{"formula": "ScZrSn", "sg": "P63/mmc", "xc": "r²SCAN", "B_0 [GPa]": 90}
{"formula": "In3GaSnSb2Te", "sg": "Cm", "xc": "r²SCAN+rVV10", "B_0 [GPa]": 44}
{"formula": "SrFe31", "sg": "Fm-3m", "xc": "r²SCAN", "B_0 [GPa]": 153}
{"formula": "Mg3Pd3Zn2", "sg": "R3m", "xc": "r²SCAN+rVV10", "B_0 [GPa]": 105}
{"formula": "NaTaSe2", "sg": "P63/mmc", "xc": "r²SCAN+rVV10", "B_0 [GPa]": 75}
{"formula": "Sr2Ag6In", "sg": "Cmcm", "xc": "r²SCAN", "B_0 [GPa]": 58}
{"formula": "MgCdZn2S4", "sg": "I-42m", "xc": "r²SCAN+rVV10", "B_0 [GPa]": 71}
{"formula": "Sc4V23FeGe24", "sg": "C2", "xc": "GGA-PBEsol", "B_0 [GPa]": 156}
{"formula": "NaCo3O6", "sg": "C2/m", "xc": "r²SCAN", "B_0 [GPa]": 79}
{"formula": "Hf4RuCu", "sg": "F-43m", "xc": "r²SCAN", "B_0 [GPa]": 143}
{"formula": "Y5SiSe5", "sg": "C2/m", "xc": "r²SCAN+rVV10", "B_0 [GPa]": 67}
{"formula": "Ti6Ge5", "sg": "Ibam", "xc": "r²SCAN+rVV10", "B_0 [GPa]": 142}